Simulation summary

Calculations on La3GdO (P4/mmm, #123) with HSE06 yield a calculated bandgap of 0.00 eV.